Relaxed structures from a DFT study of the reaction SiH3N(CH3)2* → SiH2N(CH3)2* + H* on Ru/Si-terminated CsCl-type RuSi(110) precovered with 7.2 Cl per nm²

They can include metastable forms and reference structures, such as a clean host or a free molecule. Learned potentials proposed many of the starting structures, and made any amorphous part.

A slab (Cl7Ru32Si32), relaxed in rev-vdW-DF2 with the first 32 atoms held:
71
Lattice="10.1525 0 0 -3.3842 9.5719 0 0 0 25" pbc="T T F"
Ru 0.846 1.196 6
Si 3.384 1.196 6
Ru 5.922 1.196 6
Si 8.46 1.196 6
Si 0 3.59 6
Ru 2.538 3.59 6
Si 5.076 3.59 6
Ru 7.614 3.59 6
Ru -0.846 5.982 6
Si 1.692 5.982 6
Ru 4.23 5.982 6
Si 6.768 5.982 6
Si -1.692 8.375 6
Ru 0.846 8.375 6
Si 3.384 8.375 6
Ru 5.922 8.375 6
Si 0 0 8.072
Ru 2.538 0 8.072
Si 5.076 0 8.072
Ru 7.614 0 8.072
Ru -0.846 2.393 8.072
Si 1.692 2.393 8.072
Ru 4.23 2.393 8.072
Si 6.768 2.393 8.072
Si -1.692 4.786 8.072
Ru 0.846 4.786 8.072
Si 3.384 4.786 8.072
Ru 5.922 4.786 8.072
Ru -2.538 7.179 8.072
Si 0 7.179 8.072
Ru 2.538 7.179 8.072
Si 5.076 7.179 8.072
Ru 2.507 3.563 10.041
Ru 4.243 5.989 10.029
Ru 0.831 1.185 10.095
Ru 5.92 1.17 10.09
Ru 7.581 3.56 10.084
Ru -0.896 5.971 10.088
Ru 0.843 8.341 10.095
Ru 5.946 8.357 10.087
Si 3.399 1.221 10.167
Si 8.463 1.161 10.18
Si -0.03 3.596 10.164
Si 5.055 3.653 10.179
Si 1.715 5.941 10.196
Si 6.755 5.987 10.24
Si 3.405 8.333 10.177
Si -1.678 8.394 10.178
Ru 2.593 0.065 12.102
Ru 9.254 2.392 12.091
Ru 4.25 2.55 12.141
Ru 0.818 4.722 12.124
Ru 2.571 7.081 12.097
Ru 4.162 9.516 12.139
Si 5.08 0.074 12.155
Si 6.856 2.322 12.237
Si 1.802 2.471 12.167
Ru 5.882 4.813 12.183
Ru -2.479 7.262 12.21
Si 0.031 0.054 12.287
Si 0.047 7.239 12.308
Si -1.704 4.832 12.37
Si 5.062 7.122 12.475
Si 3.297 4.822 12.867
Cl 5.837 2.967 14.184
Cl 0.025 1.246 14.265
Cl -0.502 4.68 14.318
Cl 1.125 7.626 14.271
Cl 4.564 8.341 14.354
Cl -2.351 7.462 14.557
Cl 3.234 4.819 14.976
